Calculated properties

crystal  symmetry  system  lab value  functional  result
Ni3Pd3Cd2  P-3m1  2 + 2 superlattice  -  PBEsol  density of states within about 0.4 eV of the Fermi energy 0.989 states/eV per atom; degree of spin polarisation around E_F -39.77 %; largest local spin magnetic moment μ_spin 0.537 μB
beta-SiC  -  -  band gap = 2.3 eV (β (cubic, 3C))  DD-RSH-CAM  calculated bandgap energy 2.52 eV